Ni5P [Cmcm]; PBE; density: 8.18 g/cm³; energy above competing phases: 24 meV/atom; cohesive energy: 4.82 eV/atom; states at Fermi level: 0.86 per eV per atom
cubic RbW2O6 [Fd-3m]; r²SCAN; density: 6.67 g/cm³; energy above competing phases: 44 meV/atom; cohesive energy: 6.06 eV/atom; states at Fermi level: 0.51 per eV per atom
rhombohedral NaFeO2 [R3]; r2SCAN+U; density: 2.88 g/cm³; energy above competing phases: 75 meV/atom; vs experiment: NaFeO2 (phase not stated): density 4.05 g/cm³
orthorhombic NaBiCu2O4 [Fmm2]; r²SCAN; density: 6.86 g/cm³; energy above competing phases: 65 meV/atom; cohesive energy: 3.87 eV/atom; states at Fermi level: 0.05 per eV per atom
Rb2CrAgH6 [P-3m1]; r²SCAN; density: 3.40 g/cm³; energy above competing phases: 38 meV/atom; cohesive energy: 2.34 eV/atom
TiTaGaC [Pnma]; PBE; density: 9.18 g/cm³; cohesive energy: 6.67 eV/atom; states at Fermi level: 0.31 per eV per atom
MgHfF6 [Fm-3m]; r²SCAN; density: 4.18 g/cm³; energy above competing phases: -10 meV/atom; cohesive energy: 5.66 eV/atom
trigonal Bi3GaTe3Cl6 [P31m], without spin polarization; r2SCAN+D4; density: 4.82 g/cm³
hexagonal Cs4RbPtAu3 [P63/mmc]; PBE; density: 5.41 g/cm³; energy above competing phases: 50 meV/atom; cohesive energy: 2.22 eV/atom
orthorhombic ReCoNi2 [Pmmn], without spin polarization; r²SCAN; density: 13.38 g/cm³; cohesive energy: 5.31 eV/atom; states at Fermi level: 0.80 per eV per atom
rhombohedral CaCu2Ga [R-3m]; r²SCAN; density: 5.20 g/cm³; energy above competing phases: 13 meV/atom; cohesive energy: 3.47 eV/atom; states at Fermi level: 0.38 per eV per atom
tetragonal MgIn2S4 [I-4]; r²SCAN; density: 3.54 g/cm³; energy above competing phases: 40 meV/atom; vs experiment: MgIn2S4 (spinel, Fd-3m): density 4.132 g/cm³ (X-ray density)
FeTeSe [P213], no spin; r²SCAN; density: 7.94 g/cm³; cohesive energy: 3.28 eV/atom
Mn2Ni3P3 [I4/mmm]; r2SCAN+rVV10; density: 6.15 g/cm³; energy above competing phases: 48 meV/atom; cohesive energy: 4.61 eV/atom; states at Fermi level: 0.41 per eV per atom
rhombohedral CsPt2S3 [R-3m]; PBE; density: 6.38 g/cm³; energy above competing phases: -48 meV/atom; cohesive energy: 4.21 eV/atom
monoclinic Nb2P5 [P21/m]; r²SCAN; density: 5.04 g/cm³; energy above competing phases: 20 meV/atom; cohesive energy: 4.90 eV/atom; states at Fermi level: 0.44 per eV per atom
pyrite-type NiAs2 [Pa-3]; PBE; density: 7.12 g/cm³; energy above competing phases: 14 meV/atom; cohesive energy: 3.81 eV/atom; states at Fermi level: 0.28 per eV per atom; vs experiment: density 7.24 g/cm³ (pyrite, 298 K)
orthorhombic ZnMoTeO6 [P21212]; r2SCAN+rVV10; density: 5.52 g/cm³; energy above competing phases: 13 meV/atom; cohesive energy: 4.74 eV/atom; vs experiment: density 5.412 g/cm³ (orthorhombic, from X-ray cell)
orthorhombic Ba2SnTe3 [Imm2]; r2SCAN+rVV10; density: 5.35 g/cm³; energy above competing phases: 50 meV/atom; cohesive energy: 4.02 eV/atom
hexagonal BeB2C2 [P63/mmc]; r²SCAN; density: 2.33 g/cm³; cohesive energy: 6.41 eV/atom
rhombohedral CoAuO2 [R-3m], without spin polarization; r2SCAN+U; density: 10.88 g/cm³
rhombohedral LuAuO2 [R-3m]; PBE; density: 10.43 g/cm³; cohesive energy: 5.56 eV/atom
cubic NaLi8NSe3 [Pm-3m]; r²SCAN; density: 2.81 g/cm³; energy above competing phases: 16 meV/atom; cohesive energy: 3.10 eV/atom
cubic Cs2ThI6 [Fm-3m]; PBE; density: 4.43 g/cm³; energy above competing phases: -64 meV/atom; cohesive energy: 3.18 eV/atom
hexagonal Fe2BS [P63/mmc]; r²SCAN; density: 5.67 g/cm³; energy above competing phases: 388 meV/atom; cohesive energy: 4.64 eV/atom; states at Fermi level: 0.33 per eV per atom
Cs2RbGdI6 [P31c]; PBE; density: 3.49 g/cm³; energy above competing phases: 3 meV/atom; cohesive energy: 2.91 eV/atom
hexagonal Ti2InC [P63/mmc]; r²SCAN; density: 6.15 g/cm³; energy above competing phases: -45 meV/atom; cohesive energy: 5.64 eV/atom; states at Fermi level: 0.28 per eV per atom; vs experiment: density 6.19 g/cm³ (X-ray diffraction)
orthorhombic FeBr2 [Pnma]; r2SCAN+U+rVV10; density: 4.75 g/cm³; energy above competing phases: 20 meV/atom; vs experiment: FeBr2 (C6, P-3m1): density 4.636 g/cm³
hexagonal YScSe3 [P63/mmc]; r2SCAN+rVV10; density: 4.45 g/cm³; energy above competing phases: 152 meV/atom; cohesive energy: 5.27 eV/atom
cubic YSn3; PBE; density: 7.01 g/cm³; energy above competing phases: 34 meV/atom; cohesive energy: 3.85 eV/atom; states at Fermi level: 0.63 per eV per atom
orthorhombic SnS [Ama2]; r2SCAN+rVV10; density: 5.13 g/cm³; cohesive energy: 3.77 eV/atom; vs experiment: SnS (Pnma): density 5.08 g/cm³ (288 to 298 K), cohesive energy 682 kJ/mol (heats of formation)
rhombohedral Pt2Te3 [R-3]; optB86b-vdW; density: 10.45 g/cm³; energy above competing phases: 105 meV/atom; states at Fermi level: 0.55 per eV per atom